{"compound": "orthorhombic lanthanum titanium trioxide (LaTiO3)", "space_group": "Imma, #74", "system": "on the lattice of LaGaO3", "method": "r²SCAN", "density of states within about 0.2 eV of the Fermi level [states/eV per atom]": 0.435, "shear modulus (Hill average) [GPa]": 26.97, "Young's modulus (Hill average) [GPa]": 77.81, "Poisson's ratio (Hill average)": 0.443, "longitudinal speed of sound in a polycrystal [km/s]": 6.293, "transverse speed of sound in a polycrystal [km/s]": 2.019}
{"compound": "tetragonal PdIr4Nb5", "space_group": "P4/mmm, #123", "method": "r²SCAN", "density of states within about 0.2 eV of the Fermi level [states/eV per atom]": 0.778}
{"compound": "monoclinic Cu2TiScSi2", "space_group": "P21/m, #11", "method": "PET-OMAD-S (machine-learned potential)", "lowest optical phonon at the zone centre (negative if imaginary) [cm⁻¹]": 82.86}
{"compound": "simple cubic arsenic", "method": "rev-vdW-DF2", "density of states within about 0.4 eV of the Fermi level [states/eV per atom]": 0.340, "shear modulus (Hill average) [GPa]": 28.14, "Young's modulus (Hill average) [GPa]": 75.60, "Poisson's ratio (Hill average)": 0.343, "experiment": "As (R-3m): Young's modulus = 75.8 GPa"}
{"compound": "hexagonal Pd5Co", "space_group": "P-62m, #189", "system": "spins parallel", "method": "TM", "density of states within about 0.4 eV of the Fermi level [states/eV per atom]": 1.227, "spin polarisation near the Fermi level [%]": -46.94, "largest spin moment on one atom [μB]": 2.243}
{"compound": "monoclinic Ni2Pd2CoMn", "space_group": "P2/m, #10", "system": "-1.5% uniaxial strain along [010]", "method": "r²SCAN", "net magnetic moment [μB per atom]": 1.3}
{"compound": "cubic caesium hydride (CsH)", "space_group": "Pm-3m, #221", "system": "+3% biaxial strain in the (111) plane, other dimensions held", "method": "GGA-PBEsol", "mean distance to the nearest neighbour [Å]": 3.230, "shortest distance from H to its first shell of neighbours [Å]": 3.230, "longest distance from H to its first shell of neighbours [Å]": 3.317}
{"compound": "monoclinic ordered In0.4Al0.2Ga0.4P0.8As0.2", "space_group": "Cm, #8", "system": "-2.4% uniaxial strain along [100]", "method": "HSE", "calculated band gap [eV]": 2.0}